Calculated properties

| crystal | space group | system | theory | remark | result |
|---|---|---|---|---|---|
| GaNbO4 | C2/m | +0.75% biaxial strain in the (010) plane | PBEsol | - | total energy per atom referenced to zero strain 1.148 meV per atom; mean in-plane stress σ∥ (positive = tensile) 2.232 GPa |
| WSeTe | - | atomically thin sheet, uniaxially strained by +1.5% along a shortest lattice vector | PET-OMat-S (machine-learned potential) | - | total energy per atom referenced to zero strain 1.834 meV per atom; 2D uniaxial stress σ (positive in tension) 1.102 N/m |
| In4Se3S | P3m1 | -0.5% uniaxial strain along [1-100] | MACE-MPA-0+D3(BJ) (machine-learned potential) | - | total energy per atom referenced to zero strain 0.136 meV per atom; uniaxial normal stress (compression negative) -0.295 GPa |
| chromium niobate (CrNbO4) | I-4m2 | -0.5% (110) biaxial strain | SevenNet-l3i5 (machine-learned potential) | - | total energy per atom referenced to zero strain 0.336 meV per atom; mean in-plane stress σ∥ (positive = tensile) -0.838 GPa |
| NaO4I | I4_1/a | uniaxially strained by -2.4% along [110] | LDA | - | total energy per atom referenced to zero strain 1.583 meV per atom; uniaxial normal stress (compression negative) -1.640 GPa |
| Zn4Se2STe | Pm | +0.75% biaxial strain in the (010) plane | Stillinger-Weber (force field) | - | total energy per atom referenced to zero strain 1.120 meV per atom; mean in-plane stress σ∥ (positive = tensile) 0.990 GPa |
| SnSi3C4 | P-43m | uniaxially strained by +0.8% along [111] | MACE-MPA-0 (machine-learned potential) | - | total energy per atom referenced to zero strain 0.835 meV per atom; uniaxial normal stress (compression negative) 2.862 GPa |
| InAlSb2 | P3m1 | -1% uniaxial strain along [11-20] | PET-OMAD-S (machine-learned potential) | - | total energy per atom referenced to zero strain 0.629 meV per atom; uniaxial normal stress (compression negative) -0.617 GPa |
| barium tin oxide (BaSnO3) | Imma | uniaxially strained by -0.8% along [001] | PET-MAD-S 1.6+D3(BJ) (machine-learned potential) | doubtful | total energy per atom referenced to zero strain 0.755 meV per atom; uniaxial normal stress (compression negative) -2.137 GPa |
| GaBP2 | P3m1 | -2% uniaxial strain along [0001] | PBE | - | total energy per atom referenced to zero strain 5.893 meV per atom; uniaxial normal stress (compression negative) -5.894 GPa |
| GaAlP2 | P-4m2 | +1.5% biaxial strain in the (001) plane | rSCAN | - | total energy per atom referenced to zero strain 4.069 meV per atom; mean in-plane stress σ∥ (positive = tensile) 2.086 GPa |
| TiTaW2Mo4 | P4/mmm | +1.5% (001) biaxial strain | PET-OMAD-S (machine-learned potential) | - | total energy per atom referenced to zero strain 8.409 meV per atom; mean in-plane stress σ∥ (positive = tensile) 5.709 GPa |
| In5AlN4P2 | Cm | +3.6% uniaxial deformation along [100], cell otherwise fixed | MACE-MPA-0+D3(BJ) (machine-learned potential) | - | total energy per atom referenced to zero strain 10.48 meV per atom; uniaxial normal stress (compression negative) 5.296 GPa |
| stannous oxide (SnO) | Pmn2_1 | +1% (010) biaxial strain | PBE+D3(BJ) | - | total energy per atom referenced to zero strain 0.551 meV per atom; mean in-plane stress σ∥ (positive = tensile) 0.683 GPa |
| HfTi3O8 | C222 | +2.4% uniaxial deformation along [010], cell otherwise fixed | LDA | - | total energy per atom referenced to zero strain 3.980 meV per atom; uniaxial normal stress (compression negative) 4.995 GPa |
| boron nitride (BN) | P-6m2 | (0001) biaxial strain, ε∥ = +3%, ε⊥ = 0 | rev-vdW-DF2 | - | total energy per atom referenced to zero strain 49.63 meV per atom; mean in-plane stress σ∥ (positive = tensile) 28.29 GPa |
| InGaAl2As2Sb2 | Pm | +2.4% biaxial strain in the (001) plane, other dimensions held | SevenNet-l3i5 (machine-learned potential) | - | total energy per atom referenced to zero strain 10.69 meV per atom; mean in-plane stress σ∥ (positive = tensile) 2.398 GPa |
| TaMoCN | P3m1 | applied [0001]–[1-100] shear of +1.2% | SevenNet-l3i5 (machine-learned potential) | - | total energy per atom referenced to zero strain -0.496 meV per atom; τ -1.200 GPa |
| Fe2CoNiB4 | Pm | (010) biaxial strain, ε∥ = +3%, ε⊥ = 0 | PBEsol | doubtful | total energy per atom referenced to zero strain 26.40 meV per atom |
| TiF3 | - | sheet, +2% biaxial strain in its plane | MACE-MPA-0 (machine-learned potential) | - | total energy per atom referenced to zero strain 1.309 meV per atom; average in-plane stress σ2D (+ tensile, − compressive) 0.403 N/m |
| Cd2PI | R3m | uniaxially strained by +3% along [1-100] | PBEsol | - | total energy per atom referenced to zero strain 4.078 meV per atom; uniaxial normal stress (compression negative) 1.504 GPa |
| Ge5SiN8 | R-3m | +2% (0001) biaxial strain | PET-OMat-S+D3(BJ) (machine-learned potential) | - | total energy per atom referenced to zero strain 13.62 meV per atom; mean in-plane stress σ∥ (positive = tensile) 10.63 GPa |
| MgZnO2 | R-3m | -4.5% biaxial strain in the (0001) plane, other dimensions held | rigid-ion Morse (force field) | - | total energy per atom referenced to zero strain 58.32 meV per atom; mean in-plane stress σ∥ (positive = tensile) -25.04 GPa |
| MgGeN2 | P3m1 | +1% biaxial strain in the (0001) plane | RPBE | - | total energy per atom referenced to zero strain 1.928 meV per atom; mean in-plane stress σ∥ (positive = tensile) 2.448 GPa |